compound  space group  theory  average volume per atom [Å³/atom]
InGa<sub>5</sub>N<sub>5</sub>Sb  No. 156  DFT-LDA  14